C6N6O3 (P63/m), at 1 GPa by r2SCAN+D3(BJ) (remark: without LO-TO splitting) → maximum zone-center phonon frequency (no LO-TO splitting) 2270 cm^-1
Li2CdSnS4 (I-42m) by r2SCAN (remark: without LO-TO splitting) → maximum zone-center phonon frequency (no LO-TO splitting) 373 cm^-1